Task: estimate the DFT-r2SCAN result for the (10-10) surface of Mg5Cu (P-62m) (13.8 Å film).
Answer: theoretical bandgap energy 0.00 eV

Q: What does DFT (LDA) give for a neutral Mo vacancy in MoCuAl2 (Cmmm) (32-atom cell, from the pure elements) (remark: doubtful: it includes the strain energy of another functional's geometry)?
A: The formation energy is 1.47 eV.

Q: What does DFT-r2SCAN give for a (100) thin film of Rb2CdF2Cl2 (about 9 Å thick (on the ordered crystal's own axes), with Cu for the outermost Cd)?
A: The magnetic moment per atom is 0.07 μB/atom.

Q: What does rVV10 give for a two-dimensional structure of WReS3Se (Cm) (1 layer)?
A: The formation enthalpy is -0.43 eV per atom.

Task: estimate the DFT-HSE06 result for O substituting for Cl (next to 2 Mn) in Fr2MnCl4 (I4/mmm) (1 in 16) (remark: doubtful: it includes the strain energy of another functional's geometry).
Answer: ΔE_sub 1.42 eV

Task: estimate the HSE03 result for Hf4GaGeC2 (P-6m2).
Answer: density of states within about 0.4 eV of the Fermi energy 0.280 states/eV per atom

Task: estimate the DFT-r2SCAN result for a neutral vacancy on the S sublattice (site 2 of 3) in a sheet of V2Sn2S3Se5 (36-atom cell).
Answer: net spin magnetization integrated over the cell 8 Bohr magnetons and maximum local spin moment 1.575 Bohr magnetons

Task: estimate the r2SCAN+D3(BJ) result for TiHf2TaSe8 (P2/m).
Answer: unit cell dimension a 6.305 Å, unit-cell edge length b 3.638 Å and unit-cell edge length c 12.35 Å